compound, functional, remark, Δ_rH(298 K) [kJ mol⁻¹], Gibbs free energy change for the reaction at 100 °C and 1 bar [kJ mol⁻¹], Gibbs free energy change for the reaction at 200 °C and 1 bar [kJ mol⁻¹], Gibbs free energy change for the reaction at 300 °C and 1 bar [kJ mol⁻¹], Gibbs free energy change for the reaction at 400 °C and 1 bar [kJ mol⁻¹]
gas-phase ligand exchange Pt(MeCp)(CH3)3 + Si2H6 → PtH(MeCp)(CH3)2 + CH3SiH2SiH3, ωB97M-V//ωB97X-D3(BJ), not checked against measurements, -54.6, -60.7, -62.6, -64.5, -66.5